Computed values

- TaSbO5 (space group I4mm, tetragonal): r2SCAN meta-GGA mean atomic volume 18.4 Å^3/atom
- MgB12C2 (space group R-3m, rhombohedral): GGA-PBEsol heat of formation -0.03 eV/atom
- WS2, sheet, +1% biaxial strain in its plane: GGA-PBE CBM depth below vacuum 4.07 eV
- SrVP2 (space group Cmce): r2SCAN meta-GGA mean atomic volume 23.6 Å^3/atom
- Co6Pd (space group P-3m1, trigonal), biaxially strained by -0.75% in the (0001) plane: GGA-PBEsol (remark: doubtful) magnetization M 1.41 Bohr magnetons per atom
- Cs2AlGaS4 (space group C2), +2.4% biaxial strain in the (001) plane, other dimensions held: r2SCAN meta-GGA mean NN distance 2.632 Å, shortest bond length from Al to its first coordination sphere 2.261 Å, longest center-to-vertex distance in the Al coordination polyhedron 2.263 Å
- Zr3Ge3N8 (space group Imm2): HSEsol calculated band-gap energy 1.83 eV
- Ga6AlP2As5 (space group Cm, monoclinic), +1% uniaxial strain parallel to [100]: GFN1-xTB (tight binding) strain energy per atom 0.432 meV/atom, uniaxial tensile stress (negative in compression) 0.619 GPa
- Cd2SeTe (space group P3m1, trigonal): GGA-PBE heat of formation -0.52 eV/atom
- Ta4CrC5 (space group R-3m, rhombohedral), biaxially strained by -1.5% in the (10-10) plane: GGA-PBEsol lattice parameter a 3.137 Å, length of lattice vector c 36.66 Å, density 13.50 g/cc, mean NN distance 2.154 Å, shortest bond length from C to its first coordination sphere 2.078 Å, longest center-to-vertex distance in the C coordination polyhedron 2.233 Å
- Si3C2Sn (space group P3m1, trigonal), P = 2 GPa: rev-vdW-DF2 mean atomic volume 14.7 Å^3/atom
- Sn2GeSiTe8 (space group P-42m): HSE06 hybrid DFT calculated band-gap energy 0.00 eV